Computed values

compound & space group & method & magnetic moment [μB/atom] \\
\hline
hexagonal Sc$_6$RuTe$_2$ & P$\bar{6}$2m & DFT (LDA) & 0.00 \\